At the WC level, a 2D form of cesium fluoride CsF shows an electron affinity of 0.7 eV.
At the HSE06@PBE level, a 2D form of indium bromide InBr shows an electron affinity of 2.5 eV.